DFT results

| formula | symmetry | method | result | experiment |
|---|---|---|---|---|
| Ge$_6$MoWCo$_4$ | I4/mmm | r2SCAN | ρ 10.14 g cm⁻³; mean nearest-neighbor separation 2.543 Å; a 4.245 Å; c 17.29 Å; avg. 1NN shell distance (Ge site) 2.525 Å | - |
| Cd$_3$As$_2$O$_8$ | P$\bar{1}$ | r2SCAN | ρ 5.519 g cm⁻³; mean nearest-neighbor separation 1.812 Å; a 5.447 Å; length of lattice vector b 5.492 Å; c 7.017 Å; mean distance between the cadmium site and the 4 closest atoms 2.239 Å | - |
| Sn5S2Te3 | Cm | r2SCAN | ρ 5.761 g cm⁻³; mean nearest-neighbor separation 2.843 Å; a 7.886 Å; length of lattice vector b 4.343 Å; c 17.64 Å; lattice parameter β (conventional cell) 96.96 deg | - |
| Al$_2$SnTe | I$\bar{4}$2d | r2SCAN | ρ 4.108 g cm⁻³; mean nearest-neighbor separation 2.673 Å; a 6.223 Å; c 12.54 Å; mean distance between the aluminum site and the 4 closest atoms 2.703 Å | - |
| HfInSeS | R3m | r2SCAN | ρ 6.703 g cm⁻³; mean nearest-neighbor separation 2.806 Å; a 3.618 Å; c 26.51 Å; mean distance between the hafnium site and the 6 closest atoms 2.607 Å | - |
| Bi3SbSeTe5 | Cm | r²SCAN+D3(BJ) | ρ 7.256 g cm⁻³; mean nearest-neighbor separation 3.033 Å; a 20.91 Å; length of lattice vector b 4.320 Å; c 7.480 Å; lattice parameter β (conventional cell) 96.78 deg | - |
| LuScSe$_2$ | P4/mmm | r2SCAN | ρ 7.364 g cm⁻³; mean nearest-neighbor separation 2.771 Å; a 3.921 Å; c 5.543 Å; mean distance between the lutetium site and the 6 closest atoms 2.772 Å | - |
| CaBa$_2$Br$_6$ | R$\bar{3}$m | r²SCAN+rVV10 | ρ 3.866 g cm⁻³; mean nearest-neighbor separation 3.130 Å; a 4.733 Å; c 52.75 Å; mean distance between the barium site and the 6 closest atoms 3.188 Å | - |
| Mg$_2$MoO$_5$ | Cmcm | r2SCAN | ρ 3.938 g cm⁻³; mean nearest-neighbor separation 1.925 Å; a 3.826 Å; length of lattice vector b 9.990 Å; c 9.909 Å; mean distance between the molybdenum site and the 6 closest atoms 1.919 Å | - |
| CaCuRuSi$_2$ | I$\bar{4}$m2 | r2SCAN | ρ 5.309 g cm⁻³; mean nearest-neighbor separation 2.525 Å; a 4.017 Å; c 10.11 Å; mean distance between the copper site and the 4 closest atoms 2.380 Å | - |
| YZrCu | P4/nmm | r2SCAN | ρ 5.963 g cm⁻³; mean nearest-neighbor separation 2.700 Å; a 4.491 Å; c 6.729 Å; mean distance between the zirconium site and the 4 closest atoms 2.709 Å | - |
| TiIn | P4/mmm | PBEsol | ρ 7.333 g cm⁻³; mean nearest-neighbor separation 2.957 Å; a 2.957 Å; c 4.212 Å; mean distance between the titanium site and the 12 closest atoms 2.964 Å | - |
| In$_4$As$_3$Sb | R3m | r2SCAN | ρ 5.549 g cm⁻³; mean nearest-neighbor separation 2.665 Å; a 4.399 Å; c 43.16 Å; mean distance between the indium site and the 4 closest atoms 2.697 Å | - |
| ZrTaNb$_2$Ge$_2$ | P4mm | r2SCAN | ρ 9.374 g cm⁻³; mean nearest-neighbor separation 2.709 Å; a 3.795 Å; c 7.420 Å; mean distance between the niobium site and the 8 closest atoms 2.721 Å | - |
| BaSrW$_2$O$_8$ | I$\bar{4}$m2 | r2SCAN | ρ 5.498 g cm⁻³; mean nearest-neighbor separation 1.919 Å; a 7.870 Å; c 7.029 Å; average distance between W and its 4 nearest neighbours 1.780 Å | - |
| Ca$_2$Mg$_2$AgAu$_3$Zn$_2$ | C2 | r2SCAN | ρ 7.578 g cm⁻³; mean nearest-neighbor separation 2.785 Å; a 5.819 Å; length of lattice vector b 12.42 Å; c 5.812 Å; lattice parameter β (conventional cell) 90.92 deg | - |
| HfZrSnSe6 | R3 | r²SCAN+D3(BJ) | ρ 6.119 g cm⁻³; mean nearest-neighbor separation 2.683 Å; a 6.576 Å; c 18.75 Å; average distance between Sn and its 6 nearest neighbours 2.713 Å; average distance between Zr and its 6 nearest neighbours 2.701 Å | - |
| CuAl3As2Se2 | P-4m2 | r2SCAN | ρ 4.221 g cm⁻³; mean nearest-neighbor separation 2.431 Å; a 3.973 Å; c 11.27 Å; mean distance between the aluminum site and the 4 closest atoms 2.442 Å | - |
| VRuCu$_2$ | P4/mmm | r2SCAN | ρ 9.373 g cm⁻³; mean nearest-neighbor separation 2.459 Å; a 3.478 Å; c 4.089 Å; mean distance between the copper site and the 12 closest atoms 2.609 Å | - |
| NaBiSe$_2$ | R$\bar{3}$m | PBEsol | ρ 6.136 g cm⁻³; mean nearest-neighbor separation 2.957 Å; a 4.167 Å; c 21.05 Å; mean distance between the bismuth site and the 6 closest atoms 2.936 Å | NaBiSe2 (NaCl type, disordered cations, Fm-3m): density = 6.4 g/cm³ (powder, pycnometer) |
| Be$_4$ZnS$_5$ | R3m | r2SCAN | ρ 2.816 g cm⁻³; mean nearest-neighbor separation 2.119 Å; a 3.516 Å; c 43.26 Å; mean distance between the beryllium site and the 4 closest atoms 2.131 Å | - |
| LiBaTlSb$_2$ | I$\bar{4}$m2 | r2SCAN | ρ 6.317 g cm⁻³; mean nearest-neighbor separation 3.152 Å; a 4.696 Å; mean distance between the thallium site and the 8 closest atoms 3.167 Å | - |
| WRu$_3$O$_8$ | Immm | r2SCAN | ρ 7.934 g cm⁻³; mean nearest-neighbor separation 1.922 Å; a 5.822 Å; length of lattice vector b 6.582 Å; c 6.718 Å; mean distance between the tungsten site and the 6 closest atoms 1.932 Å | - |
| SnMo$_2$S$_5$Se | Cm | r²SCAN+rVV10 | ρ 4.877 g cm⁻³; mean nearest-neighbor separation 2.457 Å; a 13.75 Å; length of lattice vector b 3.339 Å; c 8.721 Å; lattice parameter β (conventional cell) 110.7 deg | - |
| Hf$_4$ZnO$_2$S | P$\bar{6}$m2 | r2SCAN | ρ 11.83 g cm⁻³; mean nearest-neighbor separation 2.422 Å; a 3.127 Å; c 13.97 Å; mean distance between the oxygen site and the 6 closest atoms 2.325 Å | - |
| LiZr3 | P63/mmc | r2SCAN | ρ 5.459 g cm⁻³; mean nearest-neighbor separation 3.057 Å; a 6.264 Å; c 5.024 Å; mean distance between the lithium site and the 12 closest atoms 3.100 Å | - |
| Cs2LiYBr6 | Fm-3m | HSE06 | ρ 4.046 g cm⁻³; mean nearest-neighbor separation 3.014 Å; a 11.13 Å; mean distance between the yttrium site and the 6 closest atoms 2.784 Å | a = 11.047 Å (elpasolite (cubic K2NaAlF6 type), powder X-ray diffraction); Cs2LiYBr6 (elpasolite, Fm-3m): density = 4.15 g/cm³ (single crystal, Ce-doped) |
| Sr2CdS3 | Immm | r2SCAN | ρ 4.231 g cm⁻³; mean nearest-neighbor separation 2.848 Å; a 4.127 Å; length of lattice vector b 5.941 Å; c 12.29 Å; mean distance between the sulfur site and the 6 closest atoms 2.931 Å | - |
| RbKZnO2 | I4mm | r2SCAN | ρ 3.412 g cm⁻³; mean nearest-neighbor separation 2.139 Å; a 4.019 Å; c 13.37 Å; mean distance between the zinc site and the 2 closest atoms 1.741 Å | - |
| Ga5P3Sb2 | R3m | r2SCAN | ρ 4.834 g cm⁻³; mean nearest-neighbor separation 2.415 Å; a 4.047 Å; c 49.77 Å; mean distance between the gallium site and the 4 closest atoms 2.485 Å | - |
| CaAgAs | I4/mmm | PBEsol | ρ 5.795 g cm⁻³; mean nearest-neighbor separation 2.868 Å; a 4.147 Å; c 14.86 Å; mean distance between the silver site and the 8 closest atoms 2.870 Å | - |
| Ca$_6$HfSe$_8$ | Fm$\bar{3}$m | r2SCAN | ρ 4.279 g cm⁻³; mean nearest-neighbor separation 2.836 Å; a 11.77 Å; average distance between Se and its 5 nearest neighbours 2.914 Å | - |